Computed values

At the r2SCAN level, a tetragonal ScRhPtSn(100) slab in I-4m2, No. 119 (slab thickness = 8.4 Å) shows a work function φ of 4.04 eV.

At the PBEsol level, tetragonal PuIr2Si2 in P4/nmm, No. 129 (remark: not the ground state) shows an a of 4.089 angstrom and a length of lattice vector c of 9.840 angstrom.

According to r2SCAN, orthorhombic NbV3Mo2Si2 in Pmm2, No. 25 has a V/N of 14.0 Å^3/atom.

According to r²SCAN+D3(BJ), V_Ti (q = 0) (site 2 of 2) in trigonal ordered Zr0.2Ti0.8Se2 in P-3m1, No. 164 (45-atom supercell) has a mean radial displacement of the defect's first coordination shell (positive outward) of -0.095 angstrom and a largest atomic shift in the host crystal of 0.166 angstrom.

At the LDA level, Cu_Ir (site 3 of 3) in tetragonal Ca2Ir4NiP3 in P-4m2, No. 115 (substitution level 1/12) (remark: doubtful: it includes the strain energy of another functional's geometry) shows a substitutional energy of 0.40 eV.

According to SG4, an ultrathin sheet of triclinic TlAsS2 in P-1, No. 2 (layer number N = 1) has a theoretical direct band gap of 1.537 eV. In experiments on bulk TlAsS2 (lorandite, P21/c), the band gap is 1.8 eV.

At the PBEsol level, orthorhombic Zr10Ti2PdIn3 in Pmm2, No. 25 (two dopants in close proximity) shows a density of states N(E) averaged over approximately EF ± 0.4 eV of 1.088 states/eV per atom and a defect pairing energy (negative when pairing is favourable) of -0.068 eV.

According to MACE-MPA-0 (machine-learned potential), Mn_As (4-fold site) in orthorhombic Cd2GeAs4 in Pnma, No. 62 (substitution level 1/16) has a substitutional energy of 1.76 eV.

At the OFR2 level, La_Sr (14-fold site) in hexagonal Sr5Al6 in P-6m2, No. 187 (substitution level 1/20) shows a density of states N(E) averaged over approximately EF ± 0.4 eV of 0.576 states/eV per atom.

According to r²SCAN+D3(BJ)+SOC, an orthorhombic Ba2AuSe(100) slab in Cmcm, No. 63 (slab thickness = 11.3 Å) (remark: doubtful: it includes the strain energy of another functional's geometry) has a specific surface energy of 0.74 J m-2.

According to mBEEF, monoclinic Rb2AgCl7 in C2/m, No. 12 (remark: doubtful: it includes the strain energy of another functional's geometry) has a ΔHf of -1.14 eV atom⁻¹.

At the PBEsol level, Co_Ni in tetragonal MoNiCu2 in P4mm, No. 99 (substitution level 1/8) shows a substitutional energy of 0.37 eV.